How well do first-principles methods describe UAu2Al (Pnma)?

Band gap: calculated: r²SCAN 0.00 eV; GGA-PBE 0.00 eV | measured: 0 eV (YPd2Si type, a metal, no gap)